Simulation summary

| compound | space group | case | method | remark | result | experiment |
|---|---|---|---|---|---|---|
| Zr2MoB6 | P6/mmm, no. 191 | neutral zirconium vacancy defect, 27 atoms/cell | DFT (r2SCAN) | - | mean outward relaxation of the nearest neighbours around the defect -0.029 angstrom; maximum host-atom displacement Δr_max 0.040 angstrom | - |
| ordered Ta0.5Nb0.5MoS4 | Pmm2, no. 25 | bismuth substitutional on niobium, 1 out of 4 | r²SCAN+D3(BJ) | - | ΔE_sub 4.83 eV | - |
| NbAu2Ag | - | (110) thin film, around 8 angstroms thick, outermost silver swapped out for zinc | DFT-PBEsol | - | vacuum work function 4.61 eV | - |
| MgSc2Br6 | C2/m, no. 12 | two-dimensional crystal, thickness 1 layer | r²SCAN+D3(BJ) | - | formation enthalpy -1.86 eV per atom | - |
| NbPo2H | R3m, no. 160 | two-dimensional crystal, number of layers: 3 | rev-vdW-DF2 | - | cleaving energy 0.39 J/m^2 | - |
| Zr2TiGeO8 (010) surface | Cmmm, no. 65 | t_film = 10.0 Å | DFT-PBEsol | - | valence band maximum below the vacuum level 6.82 eV | - |
| Ba2Zn3In4Sn | P-4m2, no. 115 | strontium substitutional on barium, doped with 10% strontium | DFT-PBEsol | - | electronic DOS in a window of about ±0.4 eV centered on the Fermi energy 0.394 states/eV per atom | - |
| Zr3RhGa5 (10-10) surface | P-62m, no. 189 | t_film = 11.4 Å | hybrid DFT (HSE06) | - | electronic DOS in a window of about ±0.2 eV centered on the Fermi energy 0.208 states/eV per atom | - |
| Heusler MnFe2Si | - | bismuth substitutional on iron, 1 out of 16 | DFT-PBEsol | - | lattice parameter a 5.615 angstrom; average bond length at the dopant site (8 nearest neighbors) 2.613 angstrom; ΔV_atom/V_atom 5.280 % | - |
| Sc5In2Al | I4/mmm, no. 139 | - | hybrid DFT (HSE06) | - | electronic DOS in a window of about ±0.2 eV centered on the Fermi energy 0.695 states/eV per atom | - |
| Ba3MgFe2O9 | P-3m1, no. 164 | neutral iron vacancy defect, 30 atoms/cell | DFT-PBEsol | - | total magnetization of the cell 2 μ_B; maximum atom-resolved spin moment 2.096 μ_B | - |
| Al4Ta2C5 | C2/m, no. 12 | neutral aluminum vacancy defect (4-fold site), 33 atoms/cell | DFT (r2SCAN) | - | mean outward relaxation of the nearest neighbours around the defect 0.117 angstrom; maximum host-atom displacement Δr_max 0.142 angstrom | - |
| ordered Hg0.25Zn0.75Se (11-20) surface | P3m1, no. 156 | t_film = 6.1 Å | PET-OMAD-S (machine-learned potential) | - | surface energy σ 0.28 J/m^2 | - |
| ordered Sn0.125Ge0.75Si0.125 | Amm2, no. 38 | neutral germanium-on-tin antisite, supercell size: 32 atoms, reference: pure elements | DFT (r2SCAN) | - | defect formation enthalpy ΔHf -0.31 eV | - |
| Zr4Nb4Bi3Sb | Amm2, no. 38 | - | DFT-PBEsol | - | electronic DOS in a window of about ±0.4 eV centered on the Fermi energy 0.567 states/eV per atom; largest normal-mode wavenumber at the simulation cell's Brillouin-zone center 240.6 cm-1 | - |
| HfNb5C4 | P-1 | neutral Hf-on-Nb antisite (site 1 of 3), 30-atom cell | DFT (r2SCAN) | - | electronic DOS in a window of about ±0.4 eV centered on the Fermi energy 0.416 states/eV per atom | - |
| ordered In0.25Al0.5Ga0.25P0.5Sb0.5 | P1, no. 1 | - | DFT (r2SCAN) | - | formation enthalpy -0.38 eV per atom | - |
| VGe2 | P6222 | (11-20) surface, 8.7 Å film | hybrid DFT (HSE06) | - | vacuum work function 4.30 eV | - |
| CuInO3 | R3m | (11-20) surface, 10.2 Å film | OFR2 | doubtful: it includes the strain energy of another functional's geometry | surface energy σ 0.79 J/m^2 | - |
| YbBi2O4Cl | P4/mmm, no. 123 | neutral oxygen vacancy defect, 32 atoms/cell | TPSS | doubtful: the average over energy may be far from the value at the Fermi level itself, and can even change the other way | electronic DOS in a window of about ±0.4 eV centered on the Fermi energy 0.413 states/eV per atom | - |
| sodium ferrite (NaFeO2) | Pc, no. 7 | - | HSE12s | - | calculated largest energy gap near the Fermi level 5.114 eV; calculated highest occupied to lowest unoccupied eigenvalue gap 5.114 eV; maximum atom-resolved spin moment 4.039 μ_B | NaFeO2 (β, Pna21): ordered moment = 4.2 μB (for Fe, 290 K) |
| barium yttrium niobate (Ba2YNbO6) | Fm-3m, no. 225 | (110) facet, t_film = 5.9 Å | AM05 | doubtful: it includes the strain energy of another functional's geometry | surface energy σ 1.22 J/m^2 | - |
| BeZnS2 | Pna21, no. 33 | neutral beryllium vacancy defect, 32 atoms/cell | r²SCAN+D3(BJ) | doubtful: the moment doesn't fit the electron count, so bands are partly filled on this k-mesh | total magnetization of the cell 1.855 μ_B; maximum atom-resolved spin moment 0.237 μ_B | - |
| CsZnCdBO3Cl2 | R3 | - | PBEsol+D3 | - | bulk elastic modulus 31 GPa | - |